Computed values

HSE06 gives O on Si's site in diamond cubic Si (Fd-3m) (net spin 0 μB at charge 0 and 1 μB at charge -1) (remark: it has rearranged away from the named sites) a trap level Et − Ev (1−/0) of 0.88 eV and a trap depth Ec − Et (1−/0) of 0.26 eV. When Si (Fd-3m) is measured, the defect level above the valence band is 0.35 eV (for O, acceptor) and the defect level below the conduction band is 0.16 eV (for O, acceptor (-/0), off-centre substitutional site).

HSE06 predicts that interstitial Ar in cubic La2O3 (Ia-3) (remark: the carriers may be the host's own; a lower state may be missing; r2SCAN misplaces the host's 4f levels; the host's gap may be too narrow; this method missed its lab check) has a trap level Et − Ev (1−/0) of 4.55 eV and a trap depth Ec − Et (1−/0) of 0.40 eV.